Crystal & Space group & Case & Theory & Remark & Resistivity of a 5 nm wide square wire at 295 K [μΩ-cm] & Resistivity of a 10 nm wide square wire at 295 K [μΩ-cm] & Resistivity of a 20 nm wide square wire at 295 K [μΩ-cm] \\
\hline
AlNi$_2$Lu$_2$ & Immm & (111) top surface, current along [1-10], single crystal with fully diffuse surfaces & r²SCAN + a Boltzmann size-effect model & not checked against measurements; its bulk resistivity comes from a calculation that missed its lab check & 79.4 & 54.7 & 42.5 \\